Q: What does ωB97M-V//ωB97X-D3(BJ) give for gaseous Co(EtCp)2 (name: bis(ethylcyclopentadienyl)cobalt)?
A: The Co 3d weight in the excess-electron MO of the relaxed anion is 89 %, the C 2p weight in the excess-electron MO of the relaxed anion is 9 % and the √⟨r²⟩ of the excess-electron orbital at the anion's equilibrium structure is 1.1 angstrom.

Task: estimate the ωB97M-V//ωB97X-D3(BJ) result for the formation of the SbCl₂⁺/NCO⁻ ion pair in electron collisions with free SbCl₂(NCO) molecules (remark: not checked against measurements).
Answer: thermodynamic energy threshold E_thr at 0 K 8.16 eV

Task: estimate the HSE06-D3(BJ)//r2SCAN+rVV10 result for the reaction PH3(g) + H* → PH2* + H2(g) (exchange with a surface group; the two bonds swap partners) at a surface Si atom on H-terminated Si(001)-(2×1) under +3.0% biaxial strain (periodic surface cell, 2.51 nm²) (remark: not checked against measurements).
Answer: E_ads of the unreacted molecule (negative = bound) -0.35 eV, reaction energy after desorption of the gaseous product, relative to the separated reactants -0.34 eV, product-complex energy relative to the separated reactants (products adsorbed, not yet desorbed) -0.39 eV and energy cost of desorbing the gaseous product from the surface 0.06 eV

Task: estimate the DFT (r2SCAN) result for an O atom (bonded to 4 In; 3.81 Å from the defect) at an O vacancy holding one H (charge +1; as H on metal; the missing O was bonded to 3 In; nearest metals In at 2.1 Å, In at 2.3 Å, In at 3.1 Å, In at 3.7 Å and In at 3.9 Å) in amorphous In2O3 (remark: not checked against measurements; a learned potential made the glass; includes a lasting rearrangement of the glass; without the cell's charged background, about 0.2 eV higher per unit of positive charge; with the core hole its sign may differ).
Answer: initial-state O 1s core-level binding energy shift relative to the O average in the defect-free film 0.09 eV and initial-state O 1s core-level shift (CLS) from the same atom's binding energy in the pristine structure 0.06 eV

Task: estimate the hybrid DFT (HSE06) result for a vacant Ti site (Va_Ti) in anatase (TiO₂) (charge -3, spin 1/2, about C2v symmetry, nucleus: O with 2 Ti at 1.98 Å, with the most spin) (remark: this charge is never the stable one).
Answer: l = 1 component of the spin population in the atom's PAW sphere 0.708 electrons

Task: estimate the harmonic transition-state theory on r2SCAN+rVV10//rev-vdW-DF2 result for the dissociation of adsorbed B2 to 2 adsorbed B atoms on the Si termination of tetragonal WSi₂(112) (remark: the same calculation in rev-vdW-DF2 missed its lab check on barriers; an adsorbed atom has sunk below the surface; the surface itself rearranges; the barrier may be too low, as DFT didn't follow the whole path).
Answer: common logarithm of the rate constant of the back reaction in s⁻¹ per site, at 300 °C and unit coverages 1.7

Q: What does PBEsol + Landauer transport give for an interstitial hydrogen impurity at the (131) twin interface in C54 TiSi₂ (solute density 2.74 per nm², axis labels chosen so that a < b < c) (remark: the same calculation in r2SCAN missed its lab check on pure metals' clean boundaries; may not be converged)?
A: The ΔRA relative to the clean boundary is 0.060 fΩ m², the RA product is 1.98 fΩ m², the electron reflection coefficient R (mean) is 55.2 % and the areal Landauer conductance is 0.2793 ×10¹⁵ S/m².

Q: What does DFT (r2SCAN) give for vacancy-compensated Ba-doped Pca2₁ HfO₂, Ba on 3.12% of cation sites and vacancies on 1.56% of O sites (on a (111) polar-phase template at -2% epitaxial strain, in its own energetically favored orientation, one Hf₃₁BaO₆₃ quasirandom configuration) (remark: not checked against measurements)?
A: The shortest cell edge in the pseudocubic setting is 4.997 angstrom, the median of the three pseudocubic lattice parameters is 5.050 angstrom and the longest cell edge in the pseudocubic setting is 5.222 angstrom.

Task: estimate the rev-vdW-DF2//r2SCAN+rVV10 result for initially bare monoclinic ZrO2(-111), after replacing 6.8 O per nm² by 2 Br each (1.33 nm² cell) (remark: a rebuilt layer, which a real surface needn't reach).
Answer: vacuum-level shift ΔE_vac from the unmodified surface, with the slab-interior potential as reference 1.21 eV

Q: What does DFT (r2SCAN) give for vacancy-compensated Al-doped Pca2₁ ZrO₂, Al on 6.25% of cation sites and vacancies on 1.56% of O sites ((111) layer biaxially strained by +2%, one Zr₃₀Al₂O₆₃ quasirandom cell, no configurational averaging) (remark: not checked against measurements; the polar phase is strongly distorted)?
A: The a-axis lattice parameter is 5.315 angstrom, the lattice constant b is 5.097 angstrom and the c is 5.094 angstrom.

Task: estimate the rev-vdW-DF2 result for Ti(CH₃)Cl/TiN(100) with mixed N/Ti termination.
Answer: titanium–chlorine bond length in the adsorbate 2.33 angstrom

Q: What does HSE06 ΔSCF on r2SCAN+rVV10 geometries give for a C atom (in C9H24N3Zr; bonded to 2 H, N and C; C-N 1.47 Å, C-C 1.53 Å) of reacted Zr(NEtMe)4 (split into C9H24N3Zr (on O and Si) and C3H8N (on Si)) on dried a-SiO₂ with strained, exposed Si atoms and 1.4 free OH groups per nm² (surface concentration Γ = 0.69 nm⁻²) (remark: its lab check passed, but had no case like this; one small patch, and a learned potential made the glass; the surface is metastable, as it has a lower form; other products may be lower)?
A: The C 1s BE (vs. E_vac of the adsorbate-free surface, one-point calibration to experiment) is 290.40 eV.

Task: estimate the DFT-PBEsol result for Cu_3/W₂N(001), tetragonal β-Mo₂N prototype, unterminated (lowest in energy among the flat-lying isomers) (remark: the surface is metastable, as it has a lower form).
Answer: d_min(Cu-Cu) in the cluster 2.50 angstrom, shortest distance to a surface N atom 2.09 angstrom, qB(cluster) -0.54 e, sum of the Hirshfeld spin moments of the cluster atoms 0.0 μ_B and adhesion energy relative to the free cluster frozen in its supported geometry (positive = bound) 8.04 eV

Task: estimate the optB88-vdW//rev-vdW-DF2 result for CH₃F adsorbed on the Co(0001) surface (remark: the same calculation in rev-vdW-DF2 missed its lab check on binding energies).
Answer: ΔG of adsorption at 200 °C and a pressure of 10 Pa, harmonic adsorbate model 0.72 eV, ΔG of adsorption at 300 °C and a pressure of 10 Pa, harmonic adsorbate model 0.91 eV and ΔG of adsorption at 400 °C and a pressure of 10 Pa, harmonic adsorbate model 1.10 eV

Task: estimate the DFT (r2SCAN) result for vacancy-compensated Er-doped Pca2₁ ZrO₂, Er on 6.25% of cation sites and vacancies on 1.56% of O sites ((111) layer biaxially strained by +2%, one Zr₃₀Er₂O₆₃ quasirandom cell, no configurational averaging) (remark: not checked against measurements).
Answer: a-axis lattice parameter 5.335 angstrom, lattice constant b 5.129 angstrom and c 5.155 angstrom

Q: What does rev-vdW-DF2 give for the band of the bend of OH bonded to two Hf (mixed with the antisymmetric Hf-O stretch of O bonded to three Hf; the 3rd highest in wavenumber of 5 such; one mode per cell) at the reacting site after the step O-HfCl3* + H2O → O-HfCl2(OH)* + HCl (earlier: HfCl4 binds at O-H and loses Cl as HCl) on hydroxylated (1̄11)-oriented monoclinic HfO₂ surface with 2.3 × 10¹⁴ terminal and 2.3 × 10¹⁴ bridging OH per cm² (supercell cross-section 1.3 nm²) (remark: not checked against measurements; the product may have lower forms)?
A: The infrared intensity I⊥ (per cell, field perpendicular to the surface plane) is 0.8 km/mol.

Task: estimate the hybrid DFT (HSE06) result for a Si atom (bonded to 3 C at 1.75 to 1.82 Å; 0.0 Å from the defect's centre; 1.1 Å into the 4H-SiC from the interface) at a Si dangling bond (backed by three C) (charge +1; 1.1 Å into the 4H-SiC from the interface) in a stack of 4H-SiC(112̄0)/SiO₂ interface structure (remark: one small model of the interface).
Answer: IAO atomic charge of silicon in the electronic ground state 1.19 e

Task: estimate the RPBE result for LuRh3B2 (space group P6/mmm) (remark: not checked against measurements).
Answer: (ρ₀λ)_a, constant mean free path 33.1 ×10⁻¹⁶ Ω m², product of bulk resistivity and electron mean free path for current along c, with constant mean free path 5.82 ×10⁻¹⁶ Ω m² and (ρ₀λ)_avg, average over transport directions, constant mean free path 12.9 ×10⁻¹⁶ Ω m²

Task: estimate the r2SCAN+rVV10 result for an In atom (in C2H6In; bonded to 2 C, and to 2 O of the surface) of the adsorbed product of the step O-H* + InMe3 → O-InMe2* + CH4 on hydroxylated α-Al2O3(0001), with 15.3 bridging OH per nm² (coverage 0.73 per nm²) (remark: the product may have lower forms).
Answer: shortest In-C bond distance 2.17 angstrom, longest In-C bond distance 2.20 angstrom, minimum adsorbate–substrate bond length d(In–O) 2.06 angstrom, maximum In–O bond distance to the substrate 2.28 angstrom and Δz above the uppermost heavy atom of the adsorbate-free surface 1.7 angstrom

Q: What does DFT-PBEsol give for HfRuSi (space group P6̄2m, #189) (after r2SCAN structural relaxation)?
A: The (ρ₀λ)_a, constant mean free path is 41.1 ×10⁻¹⁶ Ω m², the product of bulk resistivity and electron mean free path for current along c, with constant mean free path is 6.78 ×10⁻¹⁶ Ω m² and the resistivity times electron mean free path (same λ for all states, from the directional mean of the conductivity) is 15.3 ×10⁻¹⁶ Ω m².

Q: What does rev-vdW-DF2 give for the reaction Al(acac)(CH3)2* → Al(acac)(CH3)* + CH3* on Mo(321) (acac: acetylacetonate) (remark: this method puts whole depositions too far uphill)?
A: The ΔE_rxn (species adsorbed separately) is -0.45 eV.

Task: estimate the RPBE//rev-vdW-DF2 result for the reaction SiH3OC(CF3)(CHC(CF3)(O))* → hfac* + SiH3* on Cu(111) (hfac: hexafluoroacetylacetonate) (remark: it probably has a faster way to split; the top lies below the separated reactants or products).
Answer: TS energy vs. gas-phase reactant 1.25 eV

Q: What does hybrid DFT (HSE06) give for V_O defect in the interface region of a-Al₂O₃ on a-InGaZn₄O₇ (2.6 Å deep in the a-InGaZn₄O₇ layer measured from interface 2, bonded to 3 In) (remark: one site in one model; a metastable level; the glass itself may hold the carrier; not converged with the cell's size; a lower structure may be missing; this method missed its lab check)?
A: The thermodynamic transition level ε(+2/+1) relative to the valence band maximum of amorphous InGaZn₄O₇ is 2.40 eV, the conduction band minimum of amorphous InGaZn₄O₇ minus the (+2/+1) charge transition level is 0.07 eV, the thermodynamic transition level ε(+2/+1) relative to the valence band maximum of amorphous Al₂O₃ is 2.57 eV and the conduction band minimum of amorphous Al₂O₃ minus the (+2/+1) charge transition level is 2.86 eV.

Q: What does PBEsol on r2SCAN geometries give for diffusion of interstitial W in TaC (space group Fm3̄m, #225) (remark: not checked against measurements)?
A: The activation energy for migration in three dimensions is 0.53 eV and the highest saddle-point energy along the W diffusion path relative to bulk W is 12.22 eV.